First-principles data

- Pt4Cu3 in I4/mmm, (100) surface, 4.1 Å film: DFT (PBEsol) vacuum work function 5.10 eV
- A15 Nb₃Pt, Y on the Pt site (Y_Pt), 1 in 8: r2SCAN+D3(BJ)-ATM electronic density of states near the Fermi level (within about 0.4 eV) 0.987 states/eV per atom
- Mg₃Zr₂ in R-3m: PET-MAD-S 1.6 (machine-learned potential) atomic volume 23.3 A^3/atom
- MgY2Cu2 in P4/mbm, (100) surface, 3.8 Å film: HISS+SOC (remark: doubtful: it includes the strain energy of another functional's geometry) surface energy per unit area 1.24 J m-2
- Ca₄Sr₃Zn in P4/mmm: DFT (PBEsol) bulk elastic modulus 18 GPa
- B₃Ga₅Ta₂W₄ in C2: DFT (PBEsol) (remark: doubtful: the cell and its end members may not have kept one structure) ΔE_mix vs. Immm TaW₂B₄ and Immm TaW₂Ga₄ 282.1 meV per atom
- GaKSe₂ in C2/c, (001) face, 21.4 Å film: optB88-vdW IP 5.24 eV
- Br₆CdV₂ in C2/m, 2D sheet, 2 layers: HSE12 (remark: not the ground state) E_vac − E_CBM 3.01 eV